Computed values

CoH2SbU (P6_3/mmc, #194) by r²SCAN => atomic volume 13 Å3/atom
La6GeP2S3 (C2/m) by r2SCAN+rVV10 => atomic volume 27 Å3/atom
Ti5Ir4Zn (P4/mmm) by r²SCAN => atomic volume 15 Å3/atom
Ga5Mg5Zn2 (C2/m, #12) by r²SCAN => atomic volume 18 Å3/atom
BaIn4Pt3 (P4/mmm, #123) by r²SCAN => atomic volume 23 Å3/atom
AgCa2F6 (P4_2/mnm, #136) by r²SCAN => atomic volume 15 Å3/atom
Cu2RhSn (P4/mmm, #123) by r²SCAN => atomic volume 14 Å3/atom
Ag5AuTe4 (C2/m) by r2SCAN+rVV10 => atomic volume 26 Å3/atom
IrO12Pm6 (R-3, #148) by r²SCAN => atomic volume 15 Å3/atom
As4La2Rh4Sr (Pmmm, #47) by r²SCAN => atomic volume 21 Å3/atom
Li3Ce2MnSe6 (C2/m) by r²SCAN => atomic volume 23 Å3/atom
Nb2NiTe5 (Cmcm) by r2SCAN+rVV10 => atomic volume 27 Å3/atom
BrClF4Fr2Os (Fmm2, #42) by r²SCAN => atomic volume 25 Å3/atom
Se2IBr (C2/c) by r2SCAN+rVV10 => atomic volume 36 Å3/atom
AcKSe4Si (P2_1/m, #11) by r2SCAN+rVV10 => atomic volume 30 Å3/atom
BePtSi (Pnma, #62) by r²SCAN => atomic volume 13 Å3/atom